Computed values

At the DFT (r2SCAN) level, Ni3ZnB2 in C2/m shows a centroid of the occupied nickel d states of -2.62 eV. At the DFT (r2SCAN) level, Ni5SnSiP3 in Cmc21 shows a centroid of the occupied nickel d states of -2.91 eV. At the DFT (r2SCAN) level, Ni3Ga3SnGe2 in P3m1 shows a centroid of the occupied nickel d states of -2.39 eV. At the DFT (r2SCAN) level, Ni3Sn in Pmmn shows a centroid of the occupied nickel d states of -1.79 eV.